Simulation summary

Within r2SCAN, t-phase HfO2 (space group P42/nmc) (clamped to the polar phase's (001) plane at -2% biaxial strain, in its own lowest orientation) (remark: the same calculation in r2SCAN+rVV10 missed its lab check) is found to have an energy relative to the polar Pca21 film of 77.1 meV per formula unit.